Simulation summary

PBEsol run on Cr2Al, (110) film, about 8 Å thick, with Mg for the outermost Al finished: density of states within about 0.2 eV of the Fermi energy = 1.155 states/eV per atom
PBEsol run on Ni2TlSe2 [I4/mmm], (101) surface, 7.3 Å film finished: density of states within about 0.2 eV of the Fermi energy = 0.999 states/eV per atom
PBE+D3(BJ) run on ZrTiSe2Te2 [Pm], two-dimensional (2D) nanosheet, 2 layers (remark: doubtful) finished: density of states within about 0.2 eV of the Fermi energy = 0.292 states/eV per atom
AM05 run on Nb2WMo3 intermetallic [Cmm2], (010)-oriented surface, 9.0 Å film finished: density of states within about 0.2 eV of the Fermi energy = 0.792 states/eV per atom
PBE run on PtNiGeSi(010) surface [Pmc2_1], 5.9 Å film finished: density of states within about 0.2 eV of the Fermi energy = 0.626 states/eV per atom
r2SCAN run on Ti2ZrCN2 [I4mm], (110) surface, 4.4 Å film finished: density of states within about 0.2 eV of the Fermi energy = 0.464 states/eV per atom
PBE run on ScAg2 intermetallic [I4/mmm], (110)-oriented surface, 5.0 Å film finished: density of states within about 0.2 eV of the Fermi energy = 0.942 states/eV per atom
r2SCAN run on MoGeSi(001) surface [Cmcm], 7.0 Å film finished: density of states within about 0.2 eV of the Fermi energy = 0.671 states/eV per atom
PBE run on Mo2C [Pbcn], (010) surface, 12.1 Å film finished: density of states within about 0.2 eV of the Fermi energy = 0.664 states/eV per atom
PBEsol run on bcc In(001) surface, 11.2 Å film (remark: doubtful) finished: density of states within about 0.2 eV of the Fermi energy = 0.495 states/eV per atom
optB86b-vdW run on HfRh3 intermetallic [Pm-3m], (111)-oriented surface, 4.5 Å film finished: density of states within about 0.2 eV of the Fermi energy = 1.230 states/eV per atom
r2SCAN run on iridium platinum germanide (IrPtGe2) [Pmn2_1], (100)-oriented surface, 9.1 Å film finished: density of states within about 0.2 eV of the Fermi energy = 0.455 states/eV per atom